First-principles data

| Crystal | Space group | Case | Method | Mean clamped-ion dielectric constant | n_avg (long-wavelength limit, mean over directions) |
|---|---|---|---|---|---|
| monoclinic BaO3Sn2 | C2/c, #15 | strained +0.75% in shear between [001] and [010] | r2SCAN+D3(BJ)-ATM | 5.400 | 2.324 |